| compound | system | theory | remark | result |
|---|---|---|---|---|
| interstitial C near the interface of nitrided SiO2 on 4H-SiC(11-20) | 5.3 Å into the amorphous SiO2 from interface 2, bonded to 1 O + 1 Si at charge +2, bonded to 1 O + 2 Si at charge -1 | HISS | one site in one model; includes a wider rearrangement of the stack; the same calculation in HSE06 missed its lab check | ε(+2/0) − E_VBM, 4H-SiC 0.40 eV |
| C_3≡N configuration, N substituting for the dangling-bond Si, near the Al₂O₃/4H-SiC(0001) interface | 0.9 Å into the 4H-SiC from interface 1, the Si face, (0001), of 4H-SiC against Al2O3 | DFT-HSE06 | one site in one model; one charge is only metastable; this method missed its lab check | ε(+2/+1) − E_VBM, 4H-SiC -0.23 eV; ε(0/-1) − E_VBM, 4H-SiC 3.26 eV; ε(-1/-2) − E_VBM, 4H-SiC 3.33 eV |